r2SCAN run on YRh₄Ga₆ (P6̄m2, No. 187), Pd-for-Rh substitution (9-fold site), 1 in 12 finished: substitution energy = 0.2 eV
PBEsol run on In₄Al₂P₃As₃ (Pmm2, No. 25), S-for-P substitution (site 2 of 3), 1 in 6 finished: substitution energy = 0.2 eV
HSE06 run on Ga4AlAs4Sb (R3m), Zn substituting for Al, 1 in 4 (remark: doubtful: it includes the strain energy of another functional's geometry) finished: substitution energy = 1.0 eV
vdW-DF2 run on Cd2SnSi2O8 (C2/m), F substituting for O (site 2 of 4), 1 in 16 (remark: doubtful: it includes the strain energy of another functional's geometry) finished: substitution energy = 0.3 eV
vdW-DF-C09 run on ordered In₀.₅Ga₀.₅Se (Pmma, No. 51), Cd-for-In substitution, 1 in 8 (remark: doubtful: it includes the strain energy of another functional's geometry) finished: substitution energy = 0.7 eV
PBEsol run on Sc8As3SeS4 (R-3m), I substituting for S (site 1 of 2), 1 in 8 finished: substitution energy = 3.1 eV
PBEsol run on V₃MnIr₄ (Cmmm, No. 65), Ag-for-Ir substitution (site 2 of 2), 1 in 16 (remark: doubtful) finished: substitution energy = 2.0 eV
vdW-DF2 run on Hf₂Nb₂TiC₅ (R3m, No. 160), W-for-Ti substitution, 1 in 4 (remark: doubtful: it includes the strain energy of another functional's geometry) finished: substitution energy = 1.8 eV
HSE06 run on Ba3Mg2Al7 (R-3m), Cd substituting for Al (6-fold site), 1 in 28 finished: substitution energy = 0.1 eV
r2SCAN+D3(BJ) run on Y₂CI₂ (R3̄m, No. 166), Si-for-C substitution, 1 in 7 finished: substitution energy = -0.1 eV
SevenNet-0+D3(BJ) (machine-learned potential) run on rutile TiO₂ (P4₂/mnm, No. 136), Lu-for-Ti substitution, 1 in 8 finished: substitution energy = 0.4 eV
r2SCAN run on Ba₄RhO₆ (I4/mmm, No. 139), La-for-Ba substitution (6-fold site), 1 in 12 finished: substitution energy = -2.6 eV
r2SCAN+rVV10 run on In₂Al₅As₅Sb₂ (Cm, No. 8), Sn-for-In substitution (site 2 of 2), 1 in 6 (remark: doubtful) finished: substitution energy = 1.3 eV
vdW-DF3-opt2 run on ordered Mg₀.₂Zn₀.₈O (Immm, No. 71), Cd-for-Zn substitution (site 1 of 2), 1 in 20 (remark: doubtful: it includes the strain energy of another functional's geometry) finished: substitution energy = 1.1 eV
HSE06+D3(BJ) run on 1T-HfTe2 (P-3m1), Se substituting for Te, 1 in 18 finished: substitution energy = -0.7 eV
PBEsol run on ordered HgS₀.₅Te₀.₅ (P4̄m2, No. 115), P-for-Te substitution, 1 in 8 finished: substitution energy = 0.8 eV
SevenNet-l3i5 (machine-learned potential) run on TiMoGa (I4mm, No. 107), Al-for-Ga substitution, 1 in 9 (remark: doubtful: it relaxed to a cell whose proportions differ from the given one's by over 8%) finished: substitution energy = 0.0 eV
PET-OMat-S (machine-learned potential) run on chalcopyrite CuGaSe₂ (I4̄2d, No. 122), Be-for-Ga substitution, 1 in 10 finished: substitution energy = -0.2 eV
HSE06 run on TiMo₃S₂Te₆ (P3m1, No. 156), Bi-for-Te substitution (site 1 of 6), 1 in 24 (remark: doubtful: it includes the strain energy of another functional's geometry) finished: substitution energy = 1.0 eV
r2SCAN run on Mn₂CoGa (F4̄3m, No. 216), Pt-for-Co substitution, 1 in 8 finished: substitution energy = -1.4 eV
BEEF-vdW run on La₂NiGa₈ (Cmmm, No. 65), Zn-for-Ga substitution (site 2 of 3), 1 in 24 (remark: doubtful: it includes the strain energy of another functional's geometry) finished: substitution energy = 0.2 eV
HSE06 run on Föppl-structure LiO, Sc-for-Li substitution (site 1 of 2), 1 in 16 finished: substitution energy = -3.6 eV
r2SCAN run on CdCN₂ (R3̄m, No. 166), Mn-for-Cd substitution, 1 in 13 finished: substitution energy = -1.1 eV
r2SCAN+SOC run on Ba3AlO5 (I4/mcm), Pb substituting for Al, 1 in 8 (remark: doubtful: it includes the strain energy of another functional's geometry) finished: substitution energy = 5.4 eV
r2SCAN+rVV10 run on SrSc2O4 (Cmcm), Pb substituting for Sc, 1 in 12 finished: substitution energy = 7.9 eV
PBEsol run on fergusonite YNbO₄, In-for-Y substitution, 1 in 4 finished: substitution energy = 6.2 eV
r2SCAN run on Pd₂AuBi (Fm3̄m, No. 225), Sb-for-Bi substitution, 1 in 8 finished: substitution energy = -0.4 eV
HSE06 run on In₄Ga₄As₇Sb (Pm, No. 6), Mg-for-In substitution (site 4 of 4), 1 in 8 (remark: doubtful: it includes the strain energy of another functional's geometry) finished: substitution energy = 0.1 eV
LDA run on atokite (Pd₃Sn), Pb-for-Sn substitution, 1 in 8 (remark: doubtful: it includes the strain energy of another functional's geometry) finished: substitution energy = 1.0 eV
r2SCAN+rVV10 run on Pt₃In₇ (Im3̄m, No. 229), Al-for-Pt substitution, 1 in 12 (remark: doubtful) finished: substitution energy = 2.1 eV
LDA run on NaBTiO₄ (I4̄, No. 82), In-for-B substitution, 1 in 5 (remark: doubtful: it includes the strain energy of another functional's geometry) finished: substitution energy = 3.7 eV
HSE06 run on ScRh4Ga3 (R-3m), Ni substituting for Rh (8-fold site), 1 in 16 finished: substitution energy = 1.4 eV